[r2SCAN ΔSCF on r2SCAN+rVV10 geometries] bare TiN(100), surface Ti atom (bonded to 5 N, and to S of the adsorbate; 0.1 Å below the adsorbate-free surface's top heavy atom) beside intact adsorbed thiophene, coverage 0.86 per nm² (remark: its lab check passed, but had no case like this): Ti 2p3/2 BE shift from the substrate signal = 0.13 eV, initial-state contribution to the Ti 2p3/2 core-level shift relative to the substrate peak = 0.17 eV, Ti 2p3/2 final-state shift vs. the substrate line = -0.04 eV
[r2SCAN ΔSCF on r2SCAN+rVV10 geometries] bare (001) surface of C54-TiSi2, surface Ti atom (bonded to 8 Si, and to Cl of the adsorbate; level with the adsorbate-free surface's top heavy atom; one of 2 alike) beside intact adsorbed SiHCl3, at a coverage of 0.64/nm² (remark: its lab check passed, but had no case like this; the thin slab distorts; the surface is metastable, as it has a lower form; at best metastable, as a reacted form is lower): Ti 2p3/2 BE shift from the substrate signal = 0.50 eV, initial-state contribution to the Ti 2p3/2 core-level shift relative to the substrate peak = 0.87 eV, Ti 2p3/2 final-state shift vs. the substrate line = -0.37 eV